Computed values

Calculations on a Si atom (bonded to 4 O at 1.59 to 1.65 Å; 3.3 Å from the defect's centre; 2.0 Å into the amorphous SiO2 from the interface) at a Si dangling bond (backed by three C) (charge 0; spin moment 1 μB; 0.4 Å into the 4H-SiC from the interface) in a stack of SiO$_2$/4H-SiC(1$\bar{1}$00) stack with PBEsol ΔSCF on HSE06 geometries (remark: atoms' shifts narrowly missed their lab check; one small model of the interface; the mean of any spin-split line; the frozen core made Si's shifts 12% too large in test molecules) yield an E$_B$(Si 2p, with defect) − E$_B$(Si 2p, same atom without defect) of -0.03 eV.
Calculations on a Si atom (bonded to 3 Si at 2.34 to 2.40 Å and 1 As at 2.39 Å; bonded to the added As; 1.9 Å into the Si from the interface) at a Si dangling bond (backed by three Si, a model of the Pb1 centre) with As in place of the Si (charge 0; 0.5 Å into the Si from the interface) in a stack of SiO$_2$ on (001) silicon with HSE06 ΔSCF (remark: atoms' shifts narrowly missed their lab check; one small model of the interface; the frozen core made Si's shifts 12% too large in test molecules) yield an E$_B$(Si 2p, with defect) − E$_B$(Si 2p, same atom without defect) of 0.27 eV.